First-principles data

compound, space group, system, method, remark, E_form [eV]
Sc2Zn3Al, P63/mmc, "neutral aluminum-on-scandium antisite defect, 36-atom cell, from the pure elements", r²SCAN+D3(BJ), -, 1.19
ZrTi6VN4, Amm2, "neutral titanium monovacancy (site 2 of 3), 24-atom cell, from the pure elements", DFT (PBEsol), -, 3.98
YCuSi, Pmmm, "neutral Y vacancy (next to 4 Cu and 8 Si), 24-atom cell, from the pure elements", r2SCAN meta-GGA, doubtful: it includes the strain energy of another functional's geometry, 4.48
InAlAsSb, R3m, "neutral Sb-on-Al antisite, 28-atom cell, from the pure elements", MACE-MPA-0 (machine-learned potential), -, 1.44
TaWMoSi6, I4mm, "neutral Si vacancy (next to 1 Mo, 5 Si and 4 W), 36-atom cell, from the pure elements", DFT (PBEsol), doubtful, 3.15
ZrCo2Zn, P4/mmm, "neutral Co vacancy, 32-atom cell, from the pure elements", r2SCAN meta-GGA, -, 1.10
Y3Al2, P4/mbm, "neutral yttrium monovacancy (4-fold site), 30-atom cell, Al-rich", r²SCAN+SOC, -, 1.63
Ra2ZnTeO6, Fm-3m, "neutral radium monovacancy, 30-atom cell, from the pure elements", HSE06 hybrid DFT, doubtful: it includes the strain energy of another functional's geometry, 10.61